Simulation summary

| Formula | Space group | Functional | Remark | Formation enthalpy [eV atom⁻¹] |
|---|---|---|---|---|
| Y2Ge2Te5 | P-3m1, No. 164 | LDA | doubtful: it includes the strain energy of another functional's geometry | -0.73 |